| crystal | space group | system | theory | remark | Sb 3d core-level binding energy shift relative to substitutional Sb on the Ge site in charge state +1 [eV] |
|---|---|---|---|---|---|
| diamond-cubic germanium | Fd-3m | Sb–vacancy pair, at the measured lattice, charge -3, atom: Sb with 6 Ge at 2.66 to 3.28 Å, part of the defect | HSE06 ΔSCF on r²SCAN geometries | such values missed their lab check, which had only other elements; one k-point can split like atoms by about 0.3 eV | -1.39 |